Simulation summary

G0W0@ωB97X-D3(BJ)//ωB97X-D3(BJ) gives gaseous Ir(hfac)(CO)2 (name: dicarbonyl(hexafluoroacetylacetonato)iridium) (remark: not checked against measurements) a binding energy of occupied level 19, counted from the highest, with levels of like energy grouped of 17.1 eV, a binding energy of occupied level 20, counted from the highest, with levels of like energy grouped of 17.2 eV, a binding energy of occupied level 21, counted from the highest, with levels of like energy grouped of 17.3 eV, a binding energy of occupied level 22, counted from the highest, with levels of like energy grouped of 18.2 eV, a binding energy of occupied level 23, counted from the highest, with levels of like energy grouped of 18.9 eV and a binding energy of occupied level 24, counted from the highest, with levels of like energy grouped of 19.0 eV.

G0W0@ωB97X-D3(BJ)//ωB97X-D3(BJ) gives gaseous Fe(C4H6)(CO) (name: (butadiene)(carbonyl)iron) (remark: not checked against measurements; spin-contaminated) a binding energy of occupied level 19, counted from the highest, with levels of like energy grouped of 15.4 eV, a binding energy of occupied level 20, counted from the highest, with levels of like energy grouped of 16.8 eV, a binding energy of occupied level 21, counted from the highest, with levels of like energy grouped of 17.7 eV, a binding energy of occupied level 22, counted from the highest, with levels of like energy grouped of 18.5 eV, a binding energy of occupied level 23, counted from the highest, with levels of like energy grouped of 20.6 eV and a binding energy of occupied level 24, counted from the highest, with levels of like energy grouped of 23.0 eV.

G0W0@ωB97X-D3(BJ)//ωB97X-D3(BJ) predicts that gaseous Nb(OEt)4 (name: tetraethoxoniobium) (remark: not checked against measurements) has a binding energy of occupied level 19, counted from the highest, with levels of like energy grouped of 20.1 eV, a binding energy of occupied level 20, counted from the highest, with levels of like energy grouped of 23.8 eV and a binding energy of occupied level 21, counted from the highest, with levels of like energy grouped of 29.7 eV.

G0W0@ωB97X-D3(BJ)//ωB97X-D3(BJ) predicts that gaseous MoO2Cl2(py) (name: dichlorodioxo(pyridine)molybdenum) (remark: not checked against measurements) has a binding energy of occupied level 19, counted from the highest, with levels of like energy grouped of 17.2 eV, a binding energy of occupied level 20, counted from the highest, with levels of like energy grouped of 17.4 eV, a binding energy of occupied level 21, counted from the highest, with levels of like energy grouped of 18.9 eV, a binding energy of occupied level 22, counted from the highest, with levels of like energy grouped of 21.7 eV, a binding energy of occupied level 23, counted from the highest, with levels of like energy grouped of 24.2 eV and a binding energy of occupied level 24, counted from the highest, with levels of like energy grouped of 25.4 eV.

G0W0@ωB97X-D3(BJ)//ωB97X-D3(BJ) predicts that gaseous NiCpH (name: (cyclopentadienyl)hydridonickel) (remark: not checked against measurements) has a binding energy of occupied level 19, counted from the highest, with levels of like energy grouped of 14.2 eV, a binding energy of occupied level 20, counted from the highest, with levels of like energy grouped of 14.3 eV, a binding energy of occupied level 21, counted from the highest, with levels of like energy grouped of 18.0 eV, a binding energy of occupied level 22, counted from the highest, with levels of like energy grouped of 18.4 eV, a binding energy of occupied level 23, counted from the highest, with levels of like energy grouped of 23.0 eV and a binding energy of occupied level 24, counted from the highest, with levels of like energy grouped of 27.6 eV.

G0W0@ωB97X-D3(BJ)//ωB97X-D3(BJ) predicts that gaseous TaCl5(py) (name: pentachloro(pyridine)tantalum) (remark: not checked against measurements) has a binding energy of occupied level 19, counted from the highest, with levels of like energy grouped of 21.6 eV, a binding energy of occupied level 20, counted from the highest, with levels of like energy grouped of 24.2 eV, a binding energy of occupied level 21, counted from the highest, with levels of like energy grouped of 24.3 eV, a binding energy of occupied level 22, counted from the highest, with levels of like energy grouped of 25.0 eV, a binding energy of occupied level 23, counted from the highest, with levels of like energy grouped of 25.3 eV and a binding energy of occupied level 24, counted from the highest, with levels of like energy grouped of 26.3 eV.

G0W0@ωB97X-D3(BJ)//ωB97X-D3(BJ) gives gaseous IrF3(OH) (name: trifluoro(hydroxo)iridium) (remark: not checked against measurements) a binding energy of occupied level 19, counted from the highest, with levels of like energy grouped of 18.4 eV, a binding energy of occupied level 20, counted from the highest, with levels of like energy grouped of 18.9 eV, a binding energy of occupied level 21, counted from the highest, with levels of like energy grouped of 19.2 eV, a binding energy of occupied level 22, counted from the highest, with levels of like energy grouped of 19.8 eV, a binding energy of occupied level 23, counted from the highest, with levels of like energy grouped of 32.0 eV and a binding energy of occupied level 24, counted from the highest, with levels of like energy grouped of 32.7 eV.